PET-MAD, by classical dynamics predicts that BaH5Na2Rb (C2) (element: H, temperature: 600, vacancies: 2) (remark: the mean slope of a curved Arrhenius plot) has an Arrhenius barrier E_act for H diffusion at a vacancy fraction of 2% on H sites, by MD with a universal ML force field of 0.42 eV.